formula & space group & method & lowest optical phonon at the zone centre (negative if imaginary) [cm⁻¹] \\
\hline
Ga$_{2}$Ba$_{3}$Ge$_{2}$ & Immm & GGA-PBEsol & 49.60 \\